Calculated properties

Task: estimate the DFT-HSE06 result for a mercury substitutional on hafnium in m-HfO2 (spin magnetic moments of 0 and 1 μB in charge states +2 and +1, respectively) (remark: such energies were too low in their lab check).
Answer: vertical photoluminescence energy for electron capture at charge +2 3.60 eV

Task: estimate the HISS result for Au on Si's site in diamond cubic Si (Fd-3m) (net spin 2 μB at charge +1 and 1 μB at charge 0) (remark: the spin is unsure; such values missed their lab check).
Answer: vertical photoluminescence energy for electron capture at charge +1 0.93 eV, optical ionization energy (vertical) for electron detrapping from charge 0 1.21 eV, vertical luminescence energy for valence-band hole capture, initial defect charge 0 0.21 eV and vertical photoionisation energy for hole release from charge state +1 0.49 eV

Task: estimate the DD-r2SCAN result for a zinc substitutional on silicon in quartz (SiO2) (P3221, no. 154) (spin magnetic moments of 0 and 1 μB in charge states 0 and -1, respectively) (remark: a lower electronic state was found; such values missed their lab check).
Answer: vertical photoluminescence energy for electron capture at charge 0 1.06 eV, optical ionization energy (vertical) for electron detrapping from charge -1 10.49 eV, vertical luminescence energy for valence-band hole capture, initial defect charge -1 0.09 eV and vertical photoionisation energy for hole release from charge state 0 9.52 eV

Task: estimate the DD-r2SCAN result for interstitial carbon in β-Si3N4 (P63/m, no. 176) (spin magnetic moments of 2 and 1 μB in charge states 0 and -1, respectively) (remark: such values missed their lab check).
Answer: vertical photoluminescence energy for electron capture at charge 0 2.47 eV, optical ionization energy (vertical) for electron detrapping from charge -1 5.52 eV, vertical luminescence energy for valence-band hole capture, initial defect charge -1 1.43 eV and vertical photoionisation energy for hole release from charge state 0 4.48 eV